Simulation summary

* O vacancy near the interface of SiO2 on Si0.75Ge0.25(110) at the in-plane lattice constant of Si, 5.1 Å into the amorphous SiO2 from interface 1, at a site bonded to 2 Si: r²SCAN (remark: one site in one model; one charge is only metastable; the carrier is trapped on other atoms nearby; its rebonding leaves an atom further out short of a bond; the defect moves or rebonds away from this site; the same calculation in HSE06 missed its lab check) ε(+1/0) − E_VBM, Si0.75Ge0.25 -1.34 eV
* B_Si–H complex near the interface of HfO2/SiO2 on Si0.75Ge0.25(001) strained to Si, 7.3 Å into the Si0.75Ge0.25 from interface 1, the upper (001) face of Si0.75Ge0.25 against SiO2: HISS (remark: one site in one model; one charge is only metastable; the same calculation in HSE06 missed its lab check) ε(0/-1) − E_VBM, Si0.75Ge0.25 1.45 eV
* Co on Si's site near the interface of pseudomorphic Si0.75Ge0.25 on Si(001), 2.1 Å into the Si0.75Ge0.25 from interface 1, at a site bonded to 4 Si: HISS (remark: one site in one model; one charge is only metastable; not converged with the cell's size) ε(+1/0) − E_VBM, Si0.75Ge0.25 -0.31 eV